Calculated properties

r2SCAN gives a Ga atom (bonded to 4 O; 3.82 Å from the defect) at an O vacancy holding one H (charge +1; as H on metal; the missing O was bonded to 1 In and 3 Zn; nearest metals Zn at 1.9 Å, Zn at 1.9 Å, Zn at 2.3 Å, In at 2.4 Å and Ga at 3.6 Å) in amorphous phase of InGaZnO4 (270 K/ps quench) (remark: not checked against measurements; a learned potential made the glass; without the cell's charged background, about 0.2 eV higher per unit of positive charge; with the core hole its sign may differ) a Ga 1s binding energy shift in the initial-state approximation, relative to the Ga mean in the pristine film of 0.70 eV and an initial-state contribution to the Ga 1s binding energy shift, referenced to the same atom with no defect present of 0.02 eV.